When SiF$_2$I on Si-terminated NiSi$_2$(111) is calculated with optB88-vdW//rev-vdW-DF2 (remark: the same calculation in rev-vdW-DF2 missed its lab check), the formation energy relative to HF(g), SiH$_4$(g), HI(g) and H$_2$(g) is -4.14 eV. When Tb-doped polar orthorhombic Hf$_{0.5}$Zr$_{0.5}$O$_2$ (Pca2₁) with Tb on 12.5% of cation sites and charge-compensating vacancies on 3.12% of O sites (zero stress, single Hf$_{14}$Zr$_{14}$Tb$_4$O$_{62}$ SQS, single domain, axis 1 ∥ long axis, axis 3 ∥ P (fluorite reference)) is calculated with DFT-LDA (remark: not checked against measurements), the C$_{44}$ is 70 GPa, the C$_{55}$ is 68 GPa and the C$_{66}$ is 97 GPa. We ran r2SCAN meta-GGA on Cl on O's site in amorphous Ga-Zn oxide (Ga:Zn = 1:5) (at an O site originally bonded to Ga at 1.82 Å, Zn at 1.94 Å, Zn at 2.07 Å, Zn at 2.11 Å) (remark: a learned potential made the glass; not checked against measurements; one site in one model) and found that its O vacancy filling energy relative to ½Cl$_2$ (q = 0 empty, q = +1 filled, E$_F$ at the CBM, negative if exothermic) is -1.44 eV and its O vacancy filling energy relative to ½Cl$_2$ (q = +2 empty, q = +1 filled, E$_F$ at the CBM, negative if exothermic) is -1.70 eV. We ran PBE0-D3(BJ)//ωB97X-D3(BJ) on the gas-phase ion-pair formation e⁻ + W(CO)5(NCMe) → W(CO)5⁻ + MeCN⁺ + e⁻ (NCMe: acetonitrile) (remark: not checked against measurements) and found that its thermodynamic threshold energy at 0 K is 11.08 eV. We ran HSE06-D3(BJ)//r2SCAN+rVV10 on the etch step (*N)2(*NH)SiCl + HCl(g) → (*N)2SiCl2···*NH2 (HCl adding across the Si-N back bond (to *NH)) on β-Si$_3$N$_4$(0001) with a mixed termination of 6.0 NH and 6.0 Cl per nm² (computational cell spanning 1.50 nm² in the surface plane) (remark: one edge is a state of the slab's back) and found that its calculated HOMO–LUMO gap of the thin slab before the step, including surface states is 4.97 eV, its energy of the highest occupied state of the initial slab, referenced to vacuum is -7.06 eV, its LUMO level of the slab before the etch step (E$_{vac}$ = 0) is -2.09 eV, its calculated E$_{gap}$ (thin slab, incl. surface states, TS) is 4.36 eV and its calculated thin-slab energy gap with the products still on the surface, taking surface states into account is 4.86 eV. We ran PBE0-D3(BJ)/SMD//B3LYP-D4 with 12 explicit outer waters on the reaction [Bi(H$_2$O)$_8$]³⁺ + C$_2$H$_3$O$_2$⁻ ⇌ [Bi(C$_2$H$_3$O$_2$)(H$_2$O)$_6$]²⁺ + 2 H$_2$O in aqueous solution (ligand, in any protonation state: acetate) (remark: the same calculation in ωB97M-V/SMD missed its lab check; the method's mean absolute error on like measurements is 2.2 log units; a structure keeps a stray imaginary mode) and found that its log10 of the complex formation constant at 25 °C is 5.1. We ran HSE06 on r2SCAN geometries on an O atom (neighbours Zn at 1.95 Å (which has 4 O), In at 2.09 Å (4 O), In at 2.14 Å (5 O), In at 2.24 Å (7 O); 3.15 Å from the defect) at an O vacancy (charge +1; the missing O was bonded to 2 In, 1 Ga and 1 Zn; nearest metals Zn at 1.6 Å, In at 1.9 Å, In at 2.4 Å, Ga at 2.6 Å and Ga at 3.7 Å) in amorphous In-Ga-Zn oxide (In:Ga:Zn = 2:3:1) (remark: a learned potential made the glass; it may ionize in a larger cell; this form is never the stable one in HSE06) and found that its s-projected atomic spin population (PAW sphere) is 0.008 electrons and its p-orbital spin population in the atom's PAW sphere is 0.052 electrons. When an O atom (bonded to 2 In and 2 Zn; 3.62 Å from the defect) at interstitial H (charge -1; as H on metal; nearest metals Ga at 1.6 Å, Zn at 2.0 Å, Ga at 2.7 Å, Ga at 2.8 Å and Zn at 3.0 Å) in InGaZnO$_4$ (amorphous, quench rate = 3 K/ps) is calculated with r2SCAN meta-GGA (remark: such values missed their lab check; a learned potential made the glass; usually not the lowest form at this charge), the C_Q(¹⁷O) is -2.32 MHz and the electric-field-gradient (EFG) asymmetry η is 0.28. We ran HSE06 hybrid DFT on a substitutional W impurity at the Mg site (W$_\text{Mg}$) in sellaite (MgF$_2$) and found that its nearest-neighbour W–F distance, charge state +4 is 1.86 Å, its W off-site displacement, q = +4 is 0.53 Å, its nearest-neighbour W–F distance, charge state +3 is 1.85 Å, its W off-site displacement, q = +3 is 0.00 Å, its nearest-neighbour W–F distance, charge state +2 is 1.94 Å and its W off-site displacement, q = +2 is 0.00 Å. When TiO$_2$ in the rutile structure with Sc on 2 of the Ti sites and 1 O site left vacant in 8 formula units (most stable structure found, P1 symmetry, monodomain (101) film epitaxially constrained to RuO$_2$, axes referred to ideal rutile, evaluated at fixed strain and 0 K) is calculated with r2SCAN+rVV10 with PBEsol's Born charges and ε∞ (remark: this method missed its lab check; undoped rutile TiO2 comes out much too soft), the avg. static dielectric constant κ is 36.8, the static k value in the film thickness direction is 42.5, the ε$_a$(0) is 36.3, the static ε$_r$ along b is 34.0 and the ε$_c$(0) is 39.9. We ran HSE06 hybrid DFT on amorphous indium gallium zinc oxide (In:Ga:Zn = 2:1:2 in atomic ratio) with interstitial hydrogen (N = 161 atoms, sample 2, E$_F$ − E$_{CBM}$ = 0, with respect to ½H$_2$) (remark: a learned potential made the glass; not checked against measurements) and found that its formation energy at the most stable site in charge state +1 is -1.36 eV and its minimum formation energy across sites in the -1 charge state, excluding non-hydride configurations at -1 is 0.71 eV. We ran HSE06 on r2SCAN geometries on an O atom (bonded to 1 In and 2 Ga; 3.91 Å from the defect) at an O vacancy holding two H (charge +2; as one H on metal and a hydroxyl; the missing O was bonded to 4 Ga; nearest metals Ga at 1.8 Å, Ga at 2.0 Å, Ga at 2.2 Å, Ga at 2.2 Å and Ga at 3.3 Å) in amorphous In-Ga oxide (In:Ga = 1:2) (remark: such values missed their lab check; a learned potential made the glass) and found that its C_Q(¹⁷O) is 5.19 MHz. When a substitutional Zr impurity at the Y site (Zr$_\text{Y}$) in bixbyite Y$_2$O$_3$ (ground-state configuration in each charge state) is calculated with r2SCAN meta-GGA (remark: not checked against measurements), the min eig(P$_{ij}$), elastic dipole tensor, q = +1, E$_F$ − E$_{VBM}$ = 0 (positive for expansion) is -7.6 eV, the elastic dipole tensor, middle principal component, q = +1, E$_F$ at VBM, positive if the defect expands the lattice is -6.8 eV and the maximum eigenvalue of the elastic dipole tensor P$_{ij}$ for q = +1 and E$_F$ = E$_{VBM}$ (positive = expansive) is -5.5 eV. We ran r2SCAN meta-GGA on Sc-doped polar orthorhombic Hf$_{0.5}$Zr$_{0.5}$O$_2$ (Pca2₁) with Sc on 6.25% of cation sites and charge-compensating vacancies on 1.56% of O sites (zero external stress, single Hf$_{15}$Zr$_{15}$Sc$_2$O$_{63}$ SQS cell, concerted ferroelectric switching via tetragonal geometry) (remark: not checked against measurements) and found that its energy barrier to polarisation reversal, ΔE$_b$ is 47.8 meV per formula unit, its total energy change on polarization reversal with the dopant configuration frozen is 6.4 meV per formula unit and its spontaneous polarisation along c, taken as half the switched charge is 48.4 μC/cm². We ran LAK on r2SCAN geometries on an O atom (bonded to 1 In, 1 Ga and 2 Zn at 1.88 to 2.19 Å) in amorphous In-Ga-Zn-O (In:Ga:Zn = 5:1:6) (undefected host, quenched structure no. 2) (remark: such values missed their lab check; a learned potential made the glass; the sign means little, as η is near 1) and found that its C_Q(¹⁷O) is -2.87 MHz. When gaseous [B(NEt2)3]2 is calculated with PBE0-D3(BJ), the B-L bond length (L bound through N) is 1.440 Å, the q(B) of the central atom, IAO is 0.34 e, the QTAIM charge on the central B is 2.24 e and the r(M···M) between the two central atoms is 5.595 Å.